Crystal & Symmetry & Method & Shear modulus μ [GPa] & E [GPa] & Negative ratio of transverse to axial strain & ρ [g/cm3] & Bulk modulus B [GPa] & A$_{U}$ \\
\hline
Mg4AuSn & R-3m & DFT (r2SCAN) & 21.6 & 56.8 & 0.32 & 4.81 & 51.4 & 0.16 \\
CaFe5O7 & Cmcm & r2SCAN+U & 63.6 & 168 & 0.32 & 5.13 & 156 & 0.16 \\
RhNi$_{8}$Se$_{8}$ & Fm$\bar{3}$m, cubic & DFT (r2SCAN) & 41.1 & 109 & 0.33 & 6.91 & 106 & 0.02 \\
Ga$_{2}$Ni$_{6}$Nd$_{3}$ & Im$\bar{3}$m, cubic & DFT (r2SCAN) & 44.5 & 116 & 0.30 & 8.42 & 97.7 & 0.56 \\
Ca2SnTe3 & Immm & r2SCAN+rVV10 & 26.1 & 65.1 & 0.25 & 5.00 & 43.2 & 1.4 \\
GaAuSr$_{2}$ & Amm2, orthorhombic & DFT (r2SCAN) & 12.4 & 33.2 & 0.34 & 6.04 & 34.5 & 1.2 \\
V$_{2}$TaO$_{6}$ & P1, triclinic & r2SCAN+U & 75.5 & 195 & 0.29 & 6.12 & 153 & 0.65 \\
Sn$_{4}$Ni$_{2}$Ca$_{3}$ & C2/m, monoclinic & DFT (r2SCAN) & 28.9 & 74.5 & 0.29 & 5.52 & 58.0 & 0.43 \\